{"formula": "alpha-As2Te3", "case": "-1.5% uniaxial strain parallel to [001]", "xc": "r2SCAN+D3(BJ)", "longest distance from Te to its first shell of neighbours [Å]": 3.242, "mean transverse strain [%]": 0.327}